Calculated properties

We ran MACE-MPA-0 (machine-learned potential) on InSc$_3$O$_6$ (R3, no. 146) and found that its C$_{44}$ is 76.44 GPa, its highest zone-center phonon frequency of the computed cell is 606.7 cm⁻¹, its Voigt-Reuss-Hill Poisson ratio ν$_{VRH}$ is 0.298, its longitudinal wave velocity of the polycrystalline aggregate is 7.548 km s⁻¹, its polycrystalline transverse sound velocity is 4.048 km s⁻¹ and its elastic Debye temperature θ$_D$ is 582.9 K.

When CdZn$_3$S$_2$Se$_2$ (P3m1, no. 156) is calculated with PET-OMat-S+D3(BJ) (machine-learned potential), the C$_{44}$ is 21.60 GPa.

We ran DFT (r2SCAN) on Rb3TaO8 (I-42m) and found that its C$_{44}$ is 10.92 GPa, its Voigt-Reuss-Hill Poisson ratio ν$_{VRH}$ is 0.301, its longitudinal wave velocity of the polycrystalline aggregate is 3.437 km s⁻¹, its polycrystalline transverse sound velocity is 1.834 km s⁻¹ and its elastic Debye temperature θ$_D$ is 238.5 K.

We ran MACE-MPA-0 (machine-learned potential) on Au$_3$In$_2$Ga$_4$ (P-3m1, no. 164) and found that its C$_{44}$ is 11.26 GPa.

We ran DFT (PBE) on Al$_2$NP (R3m, no. 160) and found that its C$_{44}$ is 53.17 GPa, its Voigt-Reuss-Hill Poisson ratio ν$_{VRH}$ is 0.294, its empirical-model Hv is 7.898 GPa, its longitudinal wave velocity of the polycrystalline aggregate is 8.183 km s⁻¹, its polycrystalline transverse sound velocity is 4.421 km s⁻¹ and its elastic Debye temperature θ$_D$ is 591.1 K.

We ran MACE-MPA-0+D3(BJ) (machine-learned potential) on Al$_6$In$_2$Te$_2$Se$_3$S$_3$ (P3m1, no. 156) and found that its C$_{44}$ is 10.79 GPa, its highest zone-center phonon frequency of the computed cell is 410.8 cm⁻¹, its alloy formation enthalpy from the P3m1 parent compounds In$_8$Te$_2$Se$_3$S$_3$ and Al$_8$Te$_2$Se$_3$S$_3$ is 26.95 meV per atom and its Voigt-Reuss-Hill Poisson ratio ν$_{VRH}$ is 0.259.

When Si$_9$C (R3m, no. 160) is calculated with PET-MAD-S 1.6 (machine-learned potential), the C$_{44}$ is 58.72 GPa.

When Sr2CdSi2O7 (P-421m) is calculated with SevenNet-l3i5 (machine-learned potential), the C$_{44}$ is 22.39 GPa, the highest zone-center phonon frequency of the computed cell is 974.8 cm⁻¹, the Voigt-Reuss-Hill Poisson ratio ν$_{VRH}$ is 0.326, the longitudinal wave velocity of the polycrystalline aggregate is 5.181 km s⁻¹, the polycrystalline transverse sound velocity is 2.633 km s⁻¹ and the elastic Debye temperature θ$_D$ is 353.3 K.

We ran PET-MAD-S 1.6 (machine-learned potential) on Sc$_2$VN$_3$ (P-3m1, no. 164) and found that its C$_{44}$ is 180.2 GPa, its Voigt-Reuss-Hill Poisson ratio ν$_{VRH}$ is 0.219, its longitudinal wave velocity of the polycrystalline aggregate is 9.718 km s⁻¹, its polycrystalline transverse sound velocity is 5.830 km s⁻¹ and its elastic Debye temperature θ$_D$ is 885.7 K.

We ran PET-OMAD-S (machine-learned potential) on Hf$_3$TiC$_2$N$_2$ (P4mm, no. 99) and found that its C$_{44}$ is 136.0 GPa.

We ran PET-OMat-S (machine-learned potential) on Li3Cl2Br (P3m1) and found that its C$_{44}$ is 7.36 GPa.

We ran SevenNet-l3i5 (machine-learned potential) on LuSi$_2$NbO$_8$ (I-4m2, no. 119) and found that its C$_{44}$ is 85.26 GPa, its Voigt-Reuss-Hill Poisson ratio ν$_{VRH}$ is 0.316, its longitudinal wave velocity of the polycrystalline aggregate is 7.711 km s⁻¹, its polycrystalline transverse sound velocity is 4.003 km s⁻¹ and its elastic Debye temperature θ$_D$ is 598.0 K.

We ran SevenNet-l3i5 (machine-learned potential) on Ba$_2$FeTaO$_6$ (P4/mmm, no. 123) and found that its C$_{44}$ is 90.88 GPa and its Voigt-Reuss-Hill Poisson ratio ν$_{VRH}$ is 0.247.

We ran MACE-MPA-0 (machine-learned potential) on ScZnAlO$_4$ (R3m, no. 160) and found that its C$_{44}$ is 50.34 GPa.

We ran MACE-MPA-0 (machine-learned potential) on LiGaSSe (P3m1, no. 156) and found that its C$_{44}$ is 17.93 GPa, its Voigt-Reuss-Hill Poisson ratio ν$_{VRH}$ is 0.298, its longitudinal wave velocity of the polycrystalline aggregate is 4.548 km s⁻¹, its polycrystalline transverse sound velocity is 2.438 km s⁻¹ and its elastic Debye temperature θ$_D$ is 308.7 K.

When Y4Sb2S3 (P-6m2) is calculated with DFT (r2SCAN) (remark: doubtful: differences from other cells or methods may come from unequal k-meshes, smearings or other settings), the C$_{44}$ is 37.37 GPa, the Voigt-Reuss-Hill Poisson ratio ν$_{VRH}$ is 0.276, the longitudinal wave velocity of the polycrystalline aggregate is 4.868 km s⁻¹, the polycrystalline transverse sound velocity is 2.710 km s⁻¹ and the elastic Debye temperature θ$_D$ is 297.2 K.

When YScAl$_2$N$_4$ (R-3m, no. 166) is calculated with MACE-MPA-0+D3(BJ) (machine-learned potential), the C$_{44}$ is 134.6 GPa.

When ordered Cd$_{0.8}$Hg$_{0.2}$Te (R3m, no. 160) is calculated with Stillinger-Weber (force field), the C$_{44}$ is 16.98 GPa.

We ran MACE-MPA-0 (machine-learned potential) on Ga$_3$SbS$_4$ (I4/mmm, no. 139) and found that its C$_{44}$ is 14.93 GPa.

When La$_2$ScAlO$_6$ (R-3, no. 148) is calculated with SevenNet-l3i5 (machine-learned potential) (remark: doubtful: the cell is unstable against strain in DFT), the C$_{44}$ is 64.10 GPa, the Voigt-Reuss-Hill Poisson ratio ν$_{VRH}$ is 0.305, the longitudinal wave velocity of the polycrystalline aggregate is 6.662 km s⁻¹, the polycrystalline transverse sound velocity is 3.528 km s⁻¹ and the elastic Debye temperature θ$_D$ is 508.1 K.

We ran SevenNet-0 (machine-learned potential) on Cu2InAlO4 (P-6m2) and found that its C$_{44}$ is 15.96 GPa.

We ran MACE-MPA-0 (machine-learned potential) on Mn$_2$NiAg (P4/mmm, no. 123) and found that its C$_{44}$ is 78.39 GPa, its Voigt-Reuss-Hill Poisson ratio ν$_{VRH}$ is 0.319, its longitudinal wave velocity of the polycrystalline aggregate is 4.729 km s⁻¹, its polycrystalline transverse sound velocity is 2.436 km s⁻¹ and its elastic Debye temperature θ$_D$ is 332.5 K.

When ScGaIn2O6 (R3) is calculated with SevenNet-l3i5 (machine-learned potential), the C$_{44}$ is 61.95 GPa, the highest zone-center phonon frequency of the computed cell is 597.5 cm⁻¹, the Voigt-Reuss-Hill Poisson ratio ν$_{VRH}$ is 0.325, the longitudinal wave velocity of the polycrystalline aggregate is 6.465 km s⁻¹, the polycrystalline transverse sound velocity is 3.293 km s⁻¹ and the elastic Debye temperature θ$_D$ is 478.4 K.

When HfTi$_2$N$_3$ (P-3m1, no. 164) is calculated with PET-MAD-S 1.6 (machine-learned potential), the C$_{44}$ is 183.6 GPa, the Voigt-Reuss-Hill Poisson ratio ν$_{VRH}$ is 0.239, the longitudinal wave velocity of the polycrystalline aggregate is 7.143 km s⁻¹, the polycrystalline transverse sound velocity is 4.182 km s⁻¹ and the elastic Debye temperature θ$_D$ is 634.8 K.